compound; space group; system; theory; result
Hf2NiCu3Al2; P3m1; Sc substituting for Hf (14-fold site), 1 in 8; GGA-PBEsol; substitution energy E_sub -0.08 eV
PtAgCu6; P4/mmm; neutral vacant copper site (Va_Cu) (next to 4 Ag and 8 Cu), 32-atom cell; HSE; density of states within about 0.4 eV of the Fermi energy 0.196 states/eV per atom